DFT results

At the r2SCAN+rVV10 level, a single Pd atom adsorbed on graphene shows a shortest distance to an C atom at the transition state of the lowest-barrier hop of 2.07 Å, an elevation above the unadsorbed surface's outermost atom at the activated state of the easiest hop of 2.17 Å, a Bader charge at the transition state of the lowest-barrier hop of 0.19 e and a magnitude of the Hirshfeld atomic spin population N↑ − N↓ of the adatom at the easiest hop's saddle point of 0.00 μB.